## elemental rhodium (Rh) (space group Fm-3m), constant hydrostatic P = 4 GPa, tension ∥ [111], other σij relaxed, σ and ε referenced to the state under P alone
r²SCAN results
remark: run without spin, though a magnetic state lies lower at the highest stress; past the first instability in r2SCAN
lowest phonon frequency (over a small supercell's wavevectors without the translations, negative if imaginary, at 10% tensile strain): -1.13 THz
lowest phonon frequency (over a small supercell's wavevectors without the translations, negative if imaginary, at 17.5% tensile strain): -3.35 THz

## rutile tin(IV) oxide, Sn-site Ca, charge +1, spin 3/2, about Cs symmetry, nucleus: Sn with 6 O at 1.97 to 2.14 Å, 2.14 Å from the atom with the most spin
r2SCAN on HSE06 geometries results
remark: the ground state is unsure
net spin on the atom (in its Voronoi cell): -0.007 electrons

## hexagonal lanthanum sesquioxide (space group P-3m1), La-site Ni, charge -2, spin 1/2, about C1 symmetry, nucleus: La with 7 O at 2.37 to 2.75 Å, 4.63 Å from the atom with the most spin
PBEsol on HSE06 geometries results
net spin on the atom (in its Voronoi cell): 0.006 electrons

## diffusion of the interstitial N along the coincidence interface of C54 TiSi2(001) with bcc Ta(110), matched at 6:15 surface cells, rotated by 10.7°, Ta strained by 1.6% and 0.2%, with a the shortest axis and c the longest
RPBE results
remark: the same calculation in r2SCAN missed its lab check; an idealized interface; the defect probably lies lower away from the interface
segregation energy from the same defect in bulk TiSi2 (negative if bound): -3.11 eV

## gaseous TiCl(OH)2, name: chlorodihydroxotitanium
binary-encounter-Bethe (BEB) theory on G0W0 levels//ωB97X-D3(BJ) results
remark: not checked against measurements
electron-impact ionization rate coefficient (Maxwellian electrons, kT = 2 eV): 2.7e-16 m³/s
electron-impact ionization rate coefficient (Maxwellian electrons, kT = 3 eV): 2.3e-15 m³/s
electron-impact ionization rate coefficient (Maxwellian electrons, kT = 5 eV): 1.5e-14 m³/s
electron-impact ionization rate coefficient (Maxwellian electrons, kT = 10 eV): 7.8e-14 m³/s

## a bilayer of α-In2Se3-type In2S3 (fourfold side up) on α-In2Se3-type In2S3 (fourfold side down) in AbBcA BaCcB stacking, under a vertical pressure of 4 GPa, sites lettered from the bottom, anions in capitals
rev-vdW-DF2 results
remark: not checked against measurements; a layer's own planes slip at some shifts, so it may keep its form only by symmetry
interlayer spacing between the facing atomic planes: 2.462 Å
electrostatic potential step (vacuum above minus below): 26.3 mV
interlayer shear mode of rigid layers: 26.3 cm-1
interlayer breathing mode of rigid layers: 44.7 cm-1
mean electrostatic potential at the upper layer's atoms minus the lower's: 25.4 mV

## bare monoclinic WO3(001), etch step CCl4(g) → CCl3 (near the surface, with no covalent bond to it) + Cl (on 1 W), where the CCl3 is held as a cation (CCl4 breaking its C-Cl bond), 1.08 nm² cell
transition-state theory on RPBE//r2SCAN+rVV10 results
remark: not checked against measurements; the saddle may be that of another motion
log10 of the rate of crossing the barrier in s⁻¹ (from the gas at 1 Torr, per free site, 25 °C): -29.4
log10 of the rate of crossing the barrier in s⁻¹ (from the gas at 1 Torr, per free site, 250 °C): -15.9
log10 of the rate of crossing the barrier in s⁻¹ (from the gas at 1 Torr, per free site, 600 °C): -8.6

## amorphous indium zinc oxide with an atomic In:Zn ratio of 1:1, Zn atom (bonded to 4 O; 3.38 Å from the defect) at an O vacancy holding one H (charge +1; as H on metal; the missing O was bonded to 3 In; nearest metals In at 1.9 Å, In at 2.3 Å, In at 2.6 Å, Zn at 3.3 Å and Zn at 3.3 Å)
HSE06 on r2SCAN geometries results
remark: such values missed their lab check; a learned potential made the glass; includes a lasting rearrangement of the glass
quadrupole coupling C_Q of ⁶⁷Zn: 22.2 MHz

## amorphous indium zinc oxide with an atomic In:Zn ratio of 2:1, Zn atom (bonded to 3 O; to 4 O without the defect; 2.39 Å from the defect) at an O vacancy with one H 3.1 Å away (charge -1; as H on metal; the missing O was bonded to 3 In; the metals nearest to the vacant site are In at 1.5 Å, In at 2.1 Å, In at 2.4 Å, Zn at 2.4 Å and In at 3.6 Å)
r²SCAN results
remark: such values missed their lab check; a learned potential made the glass; it may ionize in a larger cell; metals trap two of the electrons, and in HSE06 such forms are almost never as stable as charge +1; includes a lasting rearrangement of the glass
quadrupole coupling C_Q of ⁶⁷Zn: 46.1 MHz
field-gradient asymmetry η: 0.45

## Re_4 cluster on the clean AlN(10-10) surface, no reaction with the surface
HSE06+D3(BJ)//r2SCAN+rVV10 results
remark: the same calculation in r2SCAN+rVV10 missed its lab check
energy of the heaped or upright form less the flat-lying form: 0.87 eV

## gaseous HfCl3(StBu), name: (tert-butanethiolato)trichlorohafnium
G0W0@ωB97X-D3(BJ)//ωB97X-D3(BJ) results
remark: not checked against measurements
binding energy of occupied level 7 (counted from the highest, with levels of like energy grouped): 12.6 eV
binding energy of occupied level 8 (counted from the highest, with levels of like energy grouped): 12.7 eV
binding energy of occupied level 9 (counted from the highest, with levels of like energy grouped): 13.1 eV
binding energy of occupied level 10 (counted from the highest, with levels of like energy grouped): 13.7 eV
binding energy of occupied level 11 (counted from the highest, with levels of like energy grouped): 13.7 eV
binding energy of occupied level 12 (counted from the highest, with levels of like energy grouped): 14.5 eV

## MgZnO2 (Pmc21) with Cl on 1.56% of the O sites (6.6×10²⁰ cm⁻³), ordered alloy, periodic array of neutral dopants, site beside 2 Mg and 2 Zn, at the undoped r2SCAN lattice, site symmetry m, no spin-orbit coupling
TASK on r2SCAN geometries results
remark: the same calculation in HSE06 missed its lab check; another form is close in energy, and other methods may prefer it
calculated change in the band gap (undoped host with as many electrons in jellium): -0.048 eV
rise of the absorption edge (undoped host with as many electrons in jellium): 0.652 eV
optical effective mass (undoped host with as many electrons in jellium): 0.456 m_e
unscreened plasma energy (undoped host with as many electrons in jellium): 1.41 eV

## ordered Hf0.5Zr0.5O2 (space group Pc), Hf-site Si complexed with Hf-site W, polar orthorhombic phase, Hf and Zr in alternate (001) planes, charge +2, C1 symmetry, local vibrational mode: the highest of 3 found about its light atoms
r²SCAN results
remark: its lab check passed, but had no case like this
isotope shift of the harmonic wavenumber (³⁰Si in place of ²⁸Si at the defect's Si): -5.6 cm-1
isotope shift of the harmonic wavenumber (¹⁸O in place of ¹⁶O at an O 1.67 Å from the defect's Si): -33.1 cm-1

## amorphous InGaZnO4 (cooled at 3 K/ps), O atom (neighbours Ga at 1.95 Å (which has 4 O), In at 2.16 Å (5 O), In at 2.25 Å (5 O), In at 2.34 Å (6 O)), defect-free, quenched sample 7, 1 eV broadening, energy scale calibrated to ZnO's measured peak
r2SCAN with half a core hole results
remark: such values missed their lab check; a learned potential made the glass
onset of the O K-edge absorption (where the cross-section reaches 0.25 Mb): 532.10 eV
centroid of the O K-edge absorption (over 528 to 548 eV): 538.19 eV
peak energy of the O K-edge absorption (1st of 2 peaks): 534.0 eV
peak energy of the O K-edge absorption (2nd of 2 peaks): 539.2 eV

## Si vacancy near the interface of ZrO2/SiO2 on Si (001), interface 1 (upper (001) face of Si, against SiO2), 7.2 Å into the Si, site coordinated by 4 Si, EF at VBM of Si, Si reference
r²SCAN results
remark: one site in one model; the defect moves or rebonds away from this site; not checked against measurements
formation energy (charge -1): 4.32 eV

## a single Cr adatom on θ-TaN(0001), with a full layer of NH in the places of the next N
rev-vdW-DF2 results
remark: an idealized termination
distance to the nearest N atom (at the easiest hop's saddle): 2.09 Å
height above the clean surface's outermost atom (at the easiest hop's saddle): 0.41 Å
Bader charge (at the easiest hop's saddle): 0.74 e
magnitude of its Hirshfeld spin moment (at the easiest hop's saddle): 4.25 μB